uncovered (111) face of copper, surface Cu atom (bonded to 9 Cu, and to Cl and Si of the adsorbate; 0.1 Å above the adsorbate-free surface's top heavy atom) beside reacted SiMe2Cl2 (split into C2H6ClSi (on Cu) and Cl (on Cu)), adsorbed at a surface density of 1.14 × 10¹⁴ per cm² | PBEsol ΔSCF on r2SCAN+rVV10 geometries (remark: its lab check passed, but had no case like this; other products may be lower) | Cu 2p3/2 core-level binding energy (CLBE, Fermi-level reference, aligned to one measured peak): 932.67 eV | Cu 2p3/2 chemical shift referenced to the substrate's own Cu 2p3/2 line: -0.14 eV